Simulation summary

We ran harmonic transition-state theory on RPBE//rev-vdW-DF2 on SiCl3CH2CHCH2(ads) → CH2CHCH2(ads) + SiCl3(ads) on CoSi2(111) with Si termination (remark: the reactant is unbound in this method, so this means little) and found that its log10(kf/s⁻¹) at 200 °C is -2.5, its log10(kf/s⁻¹) at 300 °C is 0.4 and its log10(kf/s⁻¹) at 400 °C is 2.4.
When the surface reaction C2H4* → 2 CH2* over the Si-terminated (112) plane of tetragonal WSi2 is calculated with harmonic transition-state theory on r2SCAN+rVV10//rev-vdW-DF2 (remark: the same calculation in rev-vdW-DF2 missed its lab check on barriers), the log10(kf/s⁻¹) at 200 °C is -4.4, the log10(kf/s⁻¹) at 300 °C is -1.3, the log10(kf/s⁻¹) at 400 °C is 0.9 and the base-10 logarithm of the reactive sticking coefficient at 300 °C is -4.8.
We ran harmonic transition-state theory on rev-vdW-DF2 on the elementary step CH2CCH2* + * → CH2CCH* + H* on θ-CuAl2(001) with Al termination (remark: this method missed its lab check on barriers; the surface itself rearranges) and found that its log10(kf/s⁻¹) at 200 °C is 0.4, its log10(kf/s⁻¹) at 300 °C is 2.6, its log10(kf/s⁻¹) at 400 °C is 4.2, its base-10 logarithm of the per-site reverse rate constant in s⁻¹ at 300 °C and unit coverages is 3.8 and its base-10 logarithm of the reactive sticking coefficient at 300 °C is 0.0.
We ran harmonic transition-state theory on RPBE//rev-vdW-DF2 on the reaction CO* → C* + O* on Rh(111) precovered with 6.0 CO per nm² (1.01 nm² cell) and found that its log10(kf/s⁻¹) at 200 °C is -21.8, its log10(kf/s⁻¹) at 300 °C is -15.9, its log10(kf/s⁻¹) at 400 °C is -11.8, its base-10 logarithm of the per-site reverse rate constant in s⁻¹ at 300 °C and unit coverages is -0.5 and its log₁₀ of the reaction probability per gas-surface collision at 300 °C, without blocking by the layer is -20.3.
We ran harmonic transition-state theory on RPBE//rev-vdW-DF2 on the reaction I2* → 2 I* on Al-terminated γ-TiAl(110) (remark: the saddle is mainly another motion than the bond's breaking) and found that its log10(kf/s⁻¹) at 200 °C is 10.5, its log10(kf/s⁻¹) at 300 °C is 10.8, its log10(kf/s⁻¹) at 400 °C is 11.0, its base-10 logarithm of the per-site reverse rate constant in s⁻¹ at 300 °C and unit coverages is -2.2 and its base-10 logarithm of the reactive sticking coefficient at 300 °C is 0.0.
We ran harmonic transition-state theory on r2SCAN+rVV10//rev-vdW-DF2 on the surface reaction Ru(CH2CHCHCH2)* + O* = Ru* + CH2CHCHCH2O* on the (10-11) facet of Ru (remark: the same calculation in rev-vdW-DF2 missed its lab check on barriers; only an estimate, as no saddle converged) and found that its log10 of the forward rate constant in s⁻¹ at 200 °C, per site at unit coverages is -8.2, its log10 of the forward rate constant in s⁻¹ at 300 °C, per site at unit coverages is -4.5, its log10 of the forward rate constant in s⁻¹ at 400 °C, per site at unit coverages is -1.9 and its base-10 logarithm of the per-site reverse rate constant in s⁻¹ at 300 °C and unit coverages is 2.6.
When the surface reaction cyclo[C(CH2)CHCHCHCH](ads) → cyclo[C(CH2)CCHCHCH](ads) + H(ads) on PtSi(011) (Si termination, b < a < c setting) is calculated with harmonic transition-state theory on r2SCAN+rVV10//rev-vdW-DF2 (remark: the same calculation in rev-vdW-DF2 missed its lab check on barriers; only an estimate, as no saddle converged), the log10(kf/s⁻¹) at 200 °C is -2.9, the log10(kf/s⁻¹) at 300 °C is 0.0, the log10(kf/s⁻¹) at 400 °C is 2.0, the base-10 logarithm of the per-site reverse rate constant in s⁻¹ at 300 °C and unit coverages is 2.1 and the base-10 logarithm of the reactive sticking coefficient at 300 °C is 0.0.
We ran harmonic transition-state theory on r2SCAN+rVV10//rev-vdW-DF2 on the reaction Ta(N(CH3)2)5* + H* → Ta(N(CH3)2)4* + HN(CH3)2* on Si-terminated TaSi2(10-12) (remark: the same calculation in rev-vdW-DF2 missed its lab check on barriers; the saddle is only one stage's, and another may be higher; DFT didn't follow the whole path) and found that its log10 of the forward rate constant in s⁻¹ at 200 °C, per site at unit coverages is 7.0, its log10 of the forward rate constant in s⁻¹ at 300 °C, per site at unit coverages is 7.9, its log10 of the forward rate constant in s⁻¹ at 400 °C, per site at unit coverages is 8.6 and its base-10 logarithm of the per-site reverse rate constant in s⁻¹ at 300 °C and unit coverages is -3.5.
We ran harmonic transition-state theory on RPBE//rev-vdW-DF2 on the dissociation of Ni(CO)4* into Ni(CO)3* and CO* on the Ni/Si-terminated NiSi(111) surface precovered with 5.2 Si atoms per nm² (1.16 nm² cell) (remark: the surface itself rearranges; an adsorbed state may be short-lived; the barrier may be far too high, as the top wasn't joined to the reactant; no saddle, as the path falls straight to the products; the reactant is unbound in this method, so this means little) and found that its log10(kf/s⁻¹) at 200 °C is 13.0, its log10(kf/s⁻¹) at 300 °C is 13.1 and its log10(kf/s⁻¹) at 400 °C is 13.1.
We ran harmonic transition-state theory on optB88-vdW//rev-vdW-DF2 on the reaction MoCl5* + H* → MoCl4* + HCl* on Si-terminated tetragonal MoSi2(112) precovered with 7.3 H per nm² (1.24 nm² cell) (remark: the same calculation in rev-vdW-DF2 missed its lab check on clean surfaces' barriers; the layer rearranges into a higher form than its reference, and a lower one may exist; it may split as it lands; the surface itself rearranges; the barrier may be too low, as DFT didn't follow the whole path; DFT didn't follow the whole path; may be too fast, as any rise to the separated fragments isn't counted) and found that its log10 of the forward rate constant in s⁻¹ at 200 °C, per site at unit coverages is -7.3, its log10 of the forward rate constant in s⁻¹ at 300 °C, per site at unit coverages is -3.7 and its log10 of the forward rate constant in s⁻¹ at 400 °C, per site at unit coverages is -1.2.
We ran harmonic transition-state theory on optB88-vdW//rev-vdW-DF2 on the surface reaction BH2_ads → BH_ads + H_ads on single-crystal Mo(110) (remark: the same calculation in rev-vdW-DF2 missed its lab check on barriers) and found that its log10(kf/s⁻¹) at 200 °C is 9.2, its log10(kf/s⁻¹) at 300 °C is 9.9, its log10(kf/s⁻¹) at 400 °C is 10.4 and its base-10 logarithm of the per-site reverse rate constant in s⁻¹ at 300 °C and unit coverages is 10.6.
When decomposition of adsorbed SiH2CH3 to adsorbed CH3 and adsorbed SiH2 on the Cu(111) surface is calculated with harmonic transition-state theory on rev-vdW-DF2 (remark: this method missed its lab check on barriers), the log10(kf/s⁻¹) at 200 °C is -1.5, the log10(kf/s⁻¹) at 300 °C is 0.9, the log10(kf/s⁻¹) at 400 °C is 2.6 and the base-10 logarithm of the per-site reverse rate constant in s⁻¹ at 300 °C and unit coverages is 8.9.
When breakdown of Ti(NH2)I already adsorbed on N/Ti-terminated TiN(100) into TiI* and NH2* is calculated with harmonic transition-state theory on RPBE//rev-vdW-DF2, the log10(kf/s⁻¹) at 200 °C is -7.5, the log10(kf/s⁻¹) at 300 °C is -3.9, the log10(kf/s⁻¹) at 400 °C is -1.5 and the base-10 logarithm of the per-site reverse rate constant in s⁻¹ at 300 °C and unit coverages is 9.7.
We ran harmonic transition-state theory on optB88-vdW//rev-vdW-DF2 on Mo(OH)Cl* → Mo(OH)* + Cl* on the Mo/N-terminated β-Mo2N(001) surface (remark: the same calculation in rev-vdW-DF2 missed its lab check on barriers) and found that its log10(kf/s⁻¹) at 200 °C is 5.5, its log10(kf/s⁻¹) at 300 °C is 7.0, its log10(kf/s⁻¹) at 400 °C is 8.1 and its base-10 logarithm of the per-site reverse rate constant in s⁻¹ at 300 °C and unit coverages is 9.3.
When decomposition of adsorbed IrO(CH2CHCHCH2) to adsorbed IrO and adsorbed CH2CHCHCH2 on the Ir(211) surface is calculated with harmonic transition-state theory on rev-vdW-DF2 (remark: this method missed its lab check on barriers; the barrier may be far too high, as the path may not begin at the reactant's lowest pose), the log10(kf/s⁻¹) at 200 °C is 7.8, the log10(kf/s⁻¹) at 300 °C is 8.8, the log10(kf/s⁻¹) at 400 °C is 9.4 and the base-10 logarithm of the per-site reverse rate constant in s⁻¹ at 300 °C and unit coverages is 1.1.
We ran harmonic transition-state theory on optB88-vdW//rev-vdW-DF2 on hydrogen transfer from adsorbed SiH3Br to the Si-terminated TiSi(210) surface (b < c < a setting) to form adsorbed SiH2Br (remark: the same calculation in rev-vdW-DF2 missed its lab check on barriers; it probably has a faster way to split) and found that its log10(kf/s⁻¹) at 200 °C is 11.8, its log10(kf/s⁻¹) at 300 °C is 12.1, its log10(kf/s⁻¹) at 400 °C is 12.3, its base-10 logarithm of the per-site reverse rate constant in s⁻¹ at 300 °C and unit coverages is 11.6 and its base-10 logarithm of the reactive sticking coefficient at 300 °C is 0.0.
When the reaction Al(CH3)2(Cp)* → Al(CH3)2* + (Cp)* on Al-terminated RuAl(100) is calculated with harmonic transition-state theory on RPBE//rev-vdW-DF2, the log10(kf/s⁻¹) at 200 °C is 12.2, the log10(kf/s⁻¹) at 300 °C is 12.5, the log10(kf/s⁻¹) at 400 °C is 12.6, the base-10 logarithm of the per-site reverse rate constant in s⁻¹ at 300 °C and unit coverages is 9.5 and the base-10 logarithm of the reactive sticking coefficient at 300 °C is -5.3.
We ran harmonic transition-state theory on RPBE//rev-vdW-DF2 on *SiHN(C(CH3)(NCH3))(CH3) dissociation to *SiN(C(CH3)(NCH3))(CH3) + *H on the Si termination of RhSi(011) (MnP-type cell with b < a < c) and found that its log10(kf/s⁻¹) at 200 °C is 11.7, its log10(kf/s⁻¹) at 300 °C is 12.0, its log10(kf/s⁻¹) at 400 °C is 12.2 and its base-10 logarithm of the per-site reverse rate constant in s⁻¹ at 300 °C and unit coverages is 8.9.
When *AlHF → *AlH + *F on the Al/Ir-terminated IrAl(110) facet is calculated with harmonic transition-state theory on r2SCAN+rVV10//rev-vdW-DF2 (remark: the same calculation in rev-vdW-DF2 missed its lab check on barriers; a bond is so stretched that an adsorbate may be little more than its pieces), the log10(kf/s⁻¹) at 200 °C is -8.5, the log10(kf/s⁻¹) at 300 °C is -4.9 and the log10(kf/s⁻¹) at 400 °C is -2.3.
When Ni(CO)4* → Ni(CO)3* + CO* on the Al/Ni-terminated NiAl(110) surface with 12.8 preadsorbed Al atoms/nm² (0.94 nm² cell) is calculated with harmonic transition-state theory on rev-vdW-DF2 (remark: this method missed its lab check on clean surfaces' barriers; the surface itself rearranges; an adsorbed state may be short-lived; the saddle has no imaginary mode on a rigid slab; may be too fast, as any rise to the separated fragments isn't counted), the log10(kf/s⁻¹) at 200 °C is 5.3, the log10(kf/s⁻¹) at 300 °C is 6.3 and the log10(kf/s⁻¹) at 400 °C is 6.9.
When the reaction BN* → B* + N* on Si-terminated C54-TiSi2(111) is calculated with harmonic transition-state theory on RPBE//rev-vdW-DF2 (remark: the surface itself rearranges; the barrier may be too low, as DFT didn't follow the whole path), the log10(kf/s⁻¹) at 200 °C is -0.9, the log10(kf/s⁻¹) at 300 °C is 1.6, the log10(kf/s⁻¹) at 400 °C is 3.3 and the base-10 logarithm of the per-site reverse rate constant in s⁻¹ at 300 °C and unit coverages is 0.9.
We ran harmonic transition-state theory on optB88-vdW//rev-vdW-DF2 on breakdown of CHNH already adsorbed on Al/Rh-terminated RhAl(110) into CH* and NH* (remark: the same calculation in rev-vdW-DF2 missed its lab check on barriers) and found that its log10(kf/s⁻¹) at 200 °C is -0.5, its log10(kf/s⁻¹) at 300 °C is 1.9, its log10(kf/s⁻¹) at 400 °C is 3.6 and its base-10 logarithm of the per-site reverse rate constant in s⁻¹ at 300 °C and unit coverages is 1.9.
When *Al(CH3)2F → *Al(CH3)2 + *F on Al3Ti(110) (Al-terminated) is calculated with harmonic transition-state theory on optB88-vdW//rev-vdW-DF2 (remark: the same calculation in rev-vdW-DF2 missed its lab check on barriers; further bonds break past the saddle), the log10(kf/s⁻¹) at 200 °C is 6.4, the log10(kf/s⁻¹) at 300 °C is 7.6, the log10(kf/s⁻¹) at 400 °C is 8.4, the base-10 logarithm of the per-site reverse rate constant in s⁻¹ at 300 °C and unit coverages is 10.5 and the base-10 logarithm of the reactive sticking coefficient at 300 °C is 0.0.
When the surface reaction CH3CH2OH_ads → CH3CH2O_ads + H_ads on single-crystal Co(0001) is calculated with harmonic transition-state theory on optB88-vdW//rev-vdW-DF2 (remark: the same calculation in rev-vdW-DF2 missed its lab check on barriers), the log10(kf/s⁻¹) at 200 °C is 6.2, the log10(kf/s⁻¹) at 300 °C is 7.3, the log10(kf/s⁻¹) at 400 °C is 8.1, the base-10 logarithm of the per-site reverse rate constant in s⁻¹ at 300 °C and unit coverages is 0.2 and the base-10 logarithm of the reactive sticking coefficient at 300 °C is -3.2.
When the reaction cyclo[CH(SiI2)CHCHCHCH]* → (Cp)* + SiI2* on Si-terminated Mo3Si(110) is calculated with harmonic transition-state theory on RPBE//rev-vdW-DF2 (remark: the barrier may be too low, as DFT didn't follow the whole path; the barrier may be far too high, as the path may not begin at the reactant's lowest pose), the log10(kf/s⁻¹) at 200 °C is 4.0, the log10(kf/s⁻¹) at 300 °C is 5.7, the log10(kf/s⁻¹) at 400 °C is 6.9 and the base-10 logarithm of the per-site reverse rate constant in s⁻¹ at 300 °C and unit coverages is 4.4.
When decomposition of adsorbed Zn(C2H5)F to adsorbed ZnF and adsorbed C2H5 on the W(110) surface is calculated with harmonic transition-state theory on RPBE//rev-vdW-DF2 (remark: an adsorbate has partly split; no saddle, as the path falls straight to the products; further bonds break past the saddle), the log10(kf/s⁻¹) at 200 °C is 5.9, the log10(kf/s⁻¹) at 300 °C is 6.8 and the log10(kf/s⁻¹) at 400 °C is 7.4.
When CH3C(C)CCH3(a) → CH3C(C)CCH2(a) + H(a) on the (110) face of CsCl-prototype RuSi terminated by both Ru and Si is calculated with harmonic transition-state theory on rev-vdW-DF2 (remark: this method missed its lab check on barriers), the log10(kf/s⁻¹) at 200 °C is 6.7, the log10(kf/s⁻¹) at 300 °C is 7.8, the log10(kf/s⁻¹) at 400 °C is 8.5 and the base-10 logarithm of the per-site reverse rate constant in s⁻¹ at 300 °C and unit coverages is 9.0.